Computed values

Calculations on Zn2TiGeO6 (R3, no. 146) with MACE-MPA-0+D3(BJ) (machine-learned potential) yield a formation energy per atom of -2.1 eV atom⁻¹. Calculations on Mg3SnO (Pm-3m) with SevenNet-l3i5 (machine-learned potential) yield a formation energy per atom of -1.1 eV atom⁻¹. Calculations on TaNb4N5 (P-6m2) with PBEsol yield a formation energy per atom of -1.4 eV atom⁻¹. Calculations on CdSn5S6 (Cmm2) with rVV10 yield a formation energy per atom of -0.5 eV atom⁻¹. Calculations on GeMn3CoO7 (P6_3, no. 173) with PBE+U yield a formation energy per atom of -1.9 eV atom⁻¹. Calculations on VWCN (Pmn2_1, no. 31) with LDA yield a formation energy per atom of -0.8 eV atom⁻¹. With PBE+U, we obtain for CdCo2GeO5 (P4/nmm, no. 129) a formation energy per atom of -1.5 eV atom⁻¹. Calculations on RbTiSSe (Pmm2, no. 25) with LDA yield a formation energy per atom of -1.1 eV atom⁻¹. Calculations on ReWMo2O12 (Imm2, no. 44) with LDA yield a formation energy per atom of -2.2 eV atom⁻¹. Calculations on ordered Si2.5Sn0.5C2 (R3m, no. 160) with LDA (remark: doubtful: it includes the strain energy of another functional's geometry) yield a formation energy per atom of 0.8 eV atom⁻¹. Calculations on WSeTe (P-6m2, no. 187) (P-6m2 atomic arrangement with 7% mixed pairs) with rev-vdW-DF2 yield a formation energy per atom of -0.3 eV atom⁻¹. Calculations on ordered AlSe0.5S0.5 (P-6m2, no. 187) with PBE+D3 yield a formation energy per atom of -0.8 eV atom⁻¹.